Calculated properties

compound & symmetry & system & theory & remark & substitution energy E_sub [eV] \\
\hline
Ge₃Si₃Sn₂ & P3m1 & substitutional In on the Ge site (site 3 of 3), 1 out of 12 & DFT-PBEsol & - & 0.64 \\
Al₂Ir & P4/mmm & substitutional Sn on the Al site, 1 out of 16 & rev-vdW-DF2 & - & 1.11 \\
AsGaIn₂N₂ & C2 & substitutional Se on the N site (next to 2 Ga and 2 In), 1 out of 10 & DFT-PBE & doubtful: it includes the strain energy of another functional's geometry & -1.26 \\
Si₄TaTi₃ & Pmmm & substitutional Nb on the Ta site, 1 out of 4 & PET-OMat-S (machine-learned potential) & - & -0.23 \\
KMo2AgC2 & P-6m2 & Pt substituting for Ag, 1 in 4 & RPBE & doubtful: it includes the strain energy of another functional's geometry & -0.80 \\
MoZn7 & Fm-3m & Ag substituting for Zn (next to 12 Zn), 1 in 28 & PET-OMat-S (machine-learned potential) & - & -0.04 \\
fcc Pd & - & substitutional Pt, 1 out of 27 & DFT-PBE & doubtful: it includes the strain energy of another functional's geometry & -0.08 \\
Ba₂O₄Sn & Pbam & substitutional In on the Sn site, 1 out of 4 & DFT-r2SCAN & - & 2.02 \\
PtCuAl2 & P4mm & Ni substituting for Pt, 1 in 8 & PET-OMat-S (machine-learned potential) & - & 0.62 \\
SiO2 & P6322 & S substituting for O (site 2 of 2), 1 in 24 & DFT-r2SCAN & - & 4.38 \\
W2MoSi6 & C2/m & Ni substituting for Si (next to 2 Mo, 5 Si and 3 W), 1 in 30 & DFT-PBEsol & - & 1.56 \\
MgN₂Si & R3̄m & substitutional Li on the Mg site, 1 out of 7 & vdW-DF-cx & doubtful: it includes the strain energy of another functional's geometry & 1.58 \\